DFT results

[DFT-PBE] NbTa2VO8 (No. 35), neutral Nb(Ta) (site 1 of 2), 24-atom cell: mean outward shift of the defect site's first shell of neighbours = 0.009 Å, largest shift of a host atom = 0.072 Å
[DFT (r2SCAN)] Co3NiSi8 (Pm-3m), neutral Ni-on-Si antisite, 24-atom cell: mean outward shift of the defect site's first shell of neighbours = 0.020 Å, largest shift of a host atom = 0.028 Å
[DFT-PBE] WHfO4 (No. 123), neutral Hf(W), 24-atom cell: mean outward shift of the defect site's first shell of neighbours = 0.034 Å, largest shift of a host atom = 0.045 Å
[DFT (r2SCAN)] ordered In0.25Ga0.75Sb (No. 115), neutral Ga(In), 32-atom cell: mean outward shift of the defect site's first shell of neighbours = -0.127 Å, largest shift of a host atom = 0.129 Å
[DFT-PBEsol] In3GaP4 (P-43m), neutral In-on-Ga antisite, 32-atom cell: mean outward shift of the defect site's first shell of neighbours = 0.145 Å, largest shift of a host atom = 0.145 Å
[DFT (r2SCAN)] TaW7N8 (Pm), neutral W vacancy (site 1 of 7), 32-atom cell: mean outward shift of the defect site's first shell of neighbours = 0.068 Å, largest shift of a host atom = 0.149 Å
[DFT (LDA)] ordered Ta0.5Nb0.5Ru3 (No. 123), neutral Ru(Ta), 32-atom cell: mean outward shift of the defect site's first shell of neighbours = -0.056 Å, largest shift of a host atom = 0.062 Å
[r²SCAN+D3(BJ)] HfSSe (P-3m1), neutral Se vacancy, 24-atom cell: mean outward shift of the defect site's first shell of neighbours = 0.050 Å, largest shift of a host atom = 0.050 Å